Calculated properties

At the r2SCAN+rVV10 level, the (001) surface of intermetallic V11Fe (space group No. 71) (18.6 Å film) shows an electron work function of 4.97 eV.
According to BLYP, the (010) surface of intermetallic V4Cr3 (space group No. 8) (4.3 Å film) has an electron work function of 2.96 eV.
At the DFT-HSE06 level, the (110) surface of intermetallic Sc2RuZn2 (space group No. 139) (6.8 Å film) shows an electron work function of 4.12 eV.
At the DFT-r2SCAN level, a film, in (010) orientation, of intermetallic Au3In5Sn (about 14 Å thick ({110} on the underlying cubic axes), with Sb for the outermost In) shows an electron work function of 4.34 eV.
At the HSEsol level, the (100) surface of orthorhombic Pt3Si (13.8 Å film) shows an electron work function of 5.10 eV.
At the optB88-vdW level, a film, in (11-20) orientation, of titanium gallium nitride Ti6GaN (about 12 Å thick (on the ordered crystal's own axes), with Hf for the outermost Ti) shows an electron work function of 3.74 eV.
According to DFT-r2SCAN, the (10-10) surface of intermetallic AuGa (space group No. 194) (10.0 Å film) has an electron work function of 4.27 eV.
According to DFT-r2SCAN, a (001) film of Fe3Co4 (about 10 Å thick ({100} on the underlying cubic axes), with Ni for the outermost Co) has an electron work function of 4.43 eV.
At the HISS level, a film, in (100) orientation, of intermetallic NbMo2Al8 (about 14 Å thick (on the ordered crystal's own axes)) shows an electron work function of 3.70 eV.
At the DFT-r2SCAN level, the (001) surface of Ni2HfSi (space group Pmma) (6.0 Å film) shows an electron work function of 4.21 eV.
At the BLYP level, the (001) surface of intermetallic Pd3AuZn (space group No. 15) (9.0 Å film) shows an electron work function of 4.76 eV.
According to OFR2, the (11-20) surface of gold indium antimonide AuIn4Sb (space group No. 166) (9.2 Å film) has an electron work function of 4.05 eV.